First-principles data

As vacancy in the interfacial region between HfO2 and the In-terminated InAs(001) substrate, 1.9 Å into the InAs from interface 1, the upper cation-terminated (001) face of InAs against HfO2, at a site bonded to 4 In; DFT-HSE06 (remark: one site in one model); total spin magnetization in charge state -3 0.00 μ_B; shortest In–In internuclear distance across the vacancy with defect charge q = -3 2.74 angstrom
Si vacancy with added 3 H near the interface of SiO2 on the polar faces of 4H-SiC, 0.7 Å into the 4H-SiC from interface 1, the Si face, (0001), of 4H-SiC against SiO2; DFT-HSE06 (remark: one site in one model); total spin magnetization in charge state -1 0.00 μ_B